According to DFT (r2SCAN), an O atom (bonded to 2 In and 1 Zn; 3.89 Å from the defect) at an O vacancy (charge +2; the missing O was bonded to 2 In and 1 Ga; nearest metals In at 2.2 Å, Ga at 2.3 Å, In at 2.4 Å, In at 3.3 Å and Ga at 3.6 Å) in amorphous InGaZnO4 of low density (5.53 g/cm³) (remark: not checked against measurements; a learned potential made the glass; without the cell's charged background, about 0.2 eV higher per unit of positive charge; with the core hole its sign may differ) has an initial-state O 1s binding-energy shift (relative to its element's mean in the defect-free film) of 0.38 eV and an initial-state O 1s binding-energy shift (relative to the same atom without the defect) of 0.30 eV.